{"compound": "alpha-quartz GeO2", "space_group": "P3121", "system": "Co migration by the interstitial mechanism, path: the lowest for long-range travel along one line, charge +2", "method": "GGA-PBEsol", "remark": "not checked against measurements", "migration barrier [eV]": 0.27}
{"compound": "V2AlC", "space_group": "P63/mmc", "system": "Ga diffusing interstitially", "method": "PBEsol on r2SCAN geometries", "remark": "not checked against measurements", "migration barrier within the (001) plane [eV]": 0.24, "upper bound on the migration barrier for three-dimensional diffusion [eV]": 6.54, "solution energy at the highest saddle point, relative to bulk Ga [eV]": 3.26}
{"compound": "HfSiO4", "space_group": "I41/amd", "system": "Au migration by the interstitial mechanism, path: the lowest for long-range travel along one line, charge +1", "method": "r²SCAN", "remark": "not checked against measurements", "migration barrier [eV]": 0.19, "ΔVm (> 0 if the migration barrier rises under compression) [Å³]": -0.2, "strain derivative of the migration barrier for biaxial strain in the (001) plane (tensile positive) [meV/%]": -14, "change in migration barrier per unit tensile strain, uniaxial stress along [100] [meV/%]": -7}
{"compound": "IrO2", "space_group": "P42/mnm", "system": "Be diffusing interstitially", "method": "RPBE on r2SCAN geometries", "remark": "not checked against measurements", "diffusion barrier along [001] [eV]": 0.91, "Em (3D) [eV]": 2.17, "solution energy at the highest saddle point, relative to bulk Be [eV]": -0.73}
{"compound": "Si vacancy on the Pd-terminated (11-20) surface of Fe2P-type Pd2Si", "system": "unreconstructed surface, lowest-energy termination", "method": "RPBE", "remark": "the same calculation in r2SCAN missed its lab check on pure metals' adatoms; its lowest form is Pd vacancy plus Pd on Si's site; a lower path may exist; this ideal face wouldn't be stable in equilibrium; the crystal distorts easily, so it may depend on the cell", "diffusion barrier Em along [001] [eV]": 0.49, "diffusion activation energy Q = E_f + Em along [001], stoichiometric crystal at 300 °C [eV]": 1.31, "diffusion barrier along [001] measured from the lowest-energy metastable state on the pathway [eV]": 0.35, "ETS − E(unreconstructed defect) for migration along [001] [eV]": 0.45, "diffusion barrier Em perpendicular to [001] [eV]": 1.04, "effective diffusion barrier across [001], formation energy plus migration barrier, stoichiometric crystal at 300 °C [eV]": 1.85}
{"compound": "Si vacancy on the Ca/Si-terminated (10-11) surface of R-3m CaSi2", "system": "unreconstructed surface, lowest-energy termination", "method": "GGA-PBEsol", "remark": "the same calculation in r2SCAN missed its lab check on pure metals' adatoms; may depend on the cell's size; this ideal face wouldn't be stable in equilibrium", "diffusion barrier Em along [010] [eV]": 0.87, "diffusion activation energy Q = E_f + Em along [010], stoichiometric crystal at 300 °C [eV]": 1.26}
{"compound": "theta-Al2O3", "system": "Mo diffusing interstitially, path: the lowest for long-range travel along one line, charge +2", "method": "GGA-PBEsol", "remark": "not checked against measurements", "migration barrier [eV]": 0.81}
{"compound": "diffusion of the pair of substitutional Sn and a vacancy on Al sites along the (211) twin boundary in θ-CuAl2", "method": "GGA-PBEsol", "remark": "not checked against measurements; a lower path may exist", "diffusion barrier along [01-1] [eV]": 1.19, "migration energy barrier for the in-plane direction perpendicular to [01-1] [eV]": 1.19, "migration barrier along the easiest direction, referenced to bulk [eV]": 0.47, "migration barrier in the easiest direction minus the bulk's, plus the segregation energy [eV]": -0.27}